CrFe2Pd8 (space group #12) by r²SCAN+rVV10 (remark: not the ground state) => net magnetic moment 1.1 μB per atom
KAs (space group P212121), (001) surface, 5.8 Å film by HSE => ionization potential 2.3 eV
zircon-type hafnium silicate, Ir_Si, 1-in-8 replacement by r²SCAN+D3(BJ) => calculated gap between filled and empty levels 1.111 eV
rock-salt yttrium nitride (space group #225), Sr_Y, doped with 6.25% strontium by GGA-PBEsol => calculated widest gap near the Fermi level 0.206 eV, calculated gap between filled and empty levels 0.000 eV [experiment: undoped YN (Fm-3m): band gap 1.5 eV]
Ru2PtCuAl2 (010) surface (space group #65), 12.6-Å-thick slab by HISS+SOC => density of states within about 0.2 eV of the Fermi level 0.419 states/eV per atom
HgGe2S2 (space group R-3m), (11-20) surface, 3.6 Å film by r²SCAN => electron affinity 4.7 eV
BaCa3Pd (10-10) surface (space group #194), 21.1-Å-thick slab by vdW-DF2 (remark: doubtful: it includes the strain energy of another functional's geometry) => surface energy 0.4 J/m²
Sc6Ga2O (space group #225) by r²SCAN+D3(BJ) => density of states within about 0.4 eV of the Fermi level 0.973 states/eV per atom
AuHgS (space group C2/m), (001) surface, 19.4 Å film by LDA => work function 5.1 eV
LaPd3In2 (space group P63/mmc), neutral La interstitial, 36-atom cell, from the pure elements by PET-OMAD-S (machine-learned potential) => formation energy 1.5 eV
Y2CuAs2 (space group #194) by SOGGA (remark: doubtful: it includes the strain energy of another functional's geometry) => formation energy -1.2 eV per atom
RuRh3Co2 (space group P3m1), (11-20) surface, 4.0 Å film by HISS => net magnetic moment 1.7 μB per atom
rhodium diantimonide (space group #14) by vdW-DF3-opt2 (remark: doubtful: it includes the strain energy of another functional's geometry) => formation energy -0.4 eV per atom
La3CoGa3Sn2 (10-10) surface (space group #189), 12.8-Å-thick slab by GAM => calculated band gap 0.0 eV
orthorhombic AgC$_{4}$N$_{3}$ (space group Ima2, orthorhombic), Be-on-Ag substitution, 1 in every 4 substituted by r²SCAN+D3(BJ) => lattice constant a 7.572 Å, lattice constant c 5.912 Å, mean distance from the doped site to its 3 nearest neighbours 1.604 Å, change in volume per atom -3.772 %
Bi2Sb2Ga2Te9, Ge_Sb in a sheet, 1-in-4 replacement by HSE => calculated widest gap near the Fermi level 0.816 eV, calculated gap between filled and empty levels 0.000 eV
Mn2Fe2Ni3 (space group R3m) by rVV10 (remark: doubtful: it includes the strain energy of another functional's geometry) => formation energy 0.1 eV per atom
Ti3Sb (space group I4/mcm), (101) surface, 7.0 Å film by LDA (remark: doubtful: it includes the strain energy of another functional's geometry) => surface energy 1.9 J/m²
Ba2Ir3O8 (110) surface (space group #12), 16.7-Å-thick slab by LDA => work function 3.5 eV
NbCr2Se6 (space group #12) by OFR2 => net magnetic moment 0.6 μB per atom
Mg6Sn5Bi (space group #12), Zn_Sn (site 3 of 3), 1-in-10 replacement by HSE => density of states within about 0.4 eV of the Fermi level 0.338 states/eV per atom
La2NiCuO6, film, in (11-20) orientation,, thickness of about 11 Å, with substitution of the outermost O by S by HSE => work function 6.8 eV
YRhPdIn (space group #216), Ir_Rh, 1-in-8 replacement by GGA-PBEsol => substitution energy 0.4 eV
YZnGa5 (space group P4/mmm), neutral Zn vacancy, 28-atom cell, from the pure elements by BEEF-vdW (remark: doubtful: it includes the strain energy of another functional's geometry) => formation energy -0.4 eV